Computed values

r²SCAN+rVV10 predicts that WS2 (0001) (P63/mmc)/SrF2 (111) (Fm-3m) has a work of separation (WoS) of 0.271 J/m2, a smallest cross-interface atomic separation of 2.89 angstrom and an interface dipole barrier of 0.150 eV.
r²SCAN+rVV10 predicts that Ni (111) (Fm-3m)/Cu (111) (Fm-3m) has a work of separation (WoS) of 4.22 J/m2, a smallest cross-interface atomic separation of 2.48 angstrom and a contact potential difference Φ(Ni) − Φ(Cu) of -0.0897 eV.